LiNGeO (space group R-3) by vdW-DF-C09 → CBM effective mass 0.78 m_0
LuYO₃ (space group R-3c) by SCAN → average volume per atom 14 A^3/atom
GaAl₅P₅As (space group Pmm2) by HSE06 hybrid DFT → a 3.896 Å, cell length b 3.897 Å, lattice parameter c 16.51 Å, mass per unit volume 2.878 g/cm^3, average nearest-neighbor distance 2.380 Å, minimum distance from Ga to its nearest neighbors 2.377 Å
Ti₃Se₄Te₂ (space group P-6m2) by mTASK (remark: doubtful: so small a gap may close between the k-points) → calculated band gap 0.0 eV
In₆Zr (space group Fm-3m) by DFT (PBEsol) → D(E) averaged from about 0.2 eV below to about 0.2 eV above EF 0.514 states/eV per atom
V₂FeSi₂ (space group P4/mbm) by PET-OMat-S (machine-learned potential) (remark: doubtful: it relaxed to a cell whose proportions differ from the given one's by over 8%) → average volume per atom 13 A^3/atom
Al₁₀WTi (space group P312) by rVV10 → calculated band gap 0.0 eV
Ba₆SSe₃Te₂ (space group C2/m) by DFT (PBEsol) → average volume per atom 37 A^3/atom
NiPt₂Zr₃Ge₃ (space group P3m1) by DFT (PBEsol) → average volume per atom 18 A^3/atom
AlTlFe (space group I4mm), on the lattice of FeGeAl by DFT-LDA → D(E) averaged from about 0.2 eV below to about 0.2 eV above EF 0.599 states/eV per atom, mean magnitude of the group velocity on the Fermi surface 1.797 10⁵ m/s
Ru₂Sr₃O₇ (space group I4/mmm), -2% biaxial strain in the (110) plane by HISS → net magnetic moment μ 0.3 μ_B/atom
C₈H₆I₄ (space group P-1) by r²SCAN+D3(BJ) → directional harmonic mean hole mass ⟨1/mh*⟩⁻¹ 1.216 m_0
Mg₃Cd₄S₂Se₅ (space group R3m) by HSE06 hybrid DFT → formation energy from the elements -1.0 eV/atom
HfSe₂ (space group Pca2₁) by HSE06 hybrid DFT → calculated band gap 1.5 eV; vs observed: HfSe2 (CdI2 type, P-3m1): band gap 1.13 eV (indirect, optical absorption)
TiLa₃O (space group Pm-3m) by SevenNet-0 (machine-learned potential) → bulk modulus B0 51 GPa
Ag₂TeCl₆ (space group R3), R3 order with 33% unlike pairs by DFT-LDA → directional harmonic mean hole mass ⟨1/mh*⟩⁻¹ 1.167 m_0